Task: estimate the AM05 result for GaAl3P2Sb2 [R3m] (remark: doubtful: it includes the strain energy of another functional's geometry).
Answer: E_form -0.20 eV per atom

Task: estimate the DFT (r2SCAN) result for MoNi [No. 51].
Answer: E_form 0.02 eV per atom

Q: What does DFT (LDA) give for Ga2Al3 [No. 166]?
A: The E_form is 0.02 eV per atom.

Task: estimate the SCAN+rVV10 result for ZrZn2 [No. 189].
Answer: E_form -0.37 eV per atom
In the lab, ZrZn2 (Fd-3m) shows a formation enthalpy of -148 kJ/mol (298 K).

Q: What does DFT (r2SCAN) give for calcite-type lutetium orthoborate?
A: The E_form is -3.35 eV per atom.

Task: estimate the hybrid DFT (HSE06) result for LaRhP [No. 187] (remark: doubtful: it includes the strain energy of another functional's geometry).
Answer: E_form -1.42 eV per atom

Q: What does DFT (r2SCAN) give for Mg2B [No. 164]?
A: The E_form is -0.07 eV per atom.

Task: estimate the MACE-MPA-0 (machine-learned potential) result for Sr2NiAu3Zn4 [No. 38].
Answer: E_form -0.44 eV per atom

Task: estimate the optB86b-vdW result for BaPt [No. 194] (remark: doubtful: it includes the strain energy of another functional's geometry).
Answer: E_form -0.82 eV per atom

Task: estimate the DFT (r2SCAN) result for Cd2SnGeP4 [I-4].
Answer: E_form -0.17 eV per atom

Q: What does hybrid DFT (HSE06) give for Ag2HgSnS3Se [No. 8]?
A: The E_form is -0.31 eV per atom.

Task: estimate the hybrid DFT (HSE06) result for MoWC2 [No. 194] (remark: doubtful: it includes the strain energy of another functional's geometry).
Answer: E_form -0.04 eV per atom

Q: What does mBEEF give for WRu3Si4 [No. 146]?
A: The E_form is -0.47 eV per atom.

Task: estimate the DFT (r2SCAN) result for ZrSnSe4 [P2/m] (remark: doubtful: it includes the strain energy of another functional's geometry).
Answer: E_form -0.94 eV per atom

Task: estimate the DFT (PBEsol) result for K6Au2IBr3 [No. 5].
Answer: E_form -1.20 eV per atom

Task: estimate the DFT (r2SCAN) result for TaMo2Pt [No. 40].
Answer: E_form -0.26 eV per atom